formula & symmetry & system & theory & ΔE$_{f}$ [eV] \\
\hline
Zn$_{7}$Se$_{6}$Te & Imm2 & neutral zinc vacancy (site 4 of 4), 28-atom cell, from the pure elements & r²SCAN & 3.61 \\